First-principles data

Calculations on SnSiO4 (F-43m) (P = 0.5 GPa) with RPBE (remark: doubtful) yield a hole mass (harmonic mean over directions) of 2.595 m_e.
Calculations on moschelite (mercurous iodide) (P = 3 GPa) with LDA (VWN) yield a hole mass (harmonic mean over directions) of 0.340 m_e.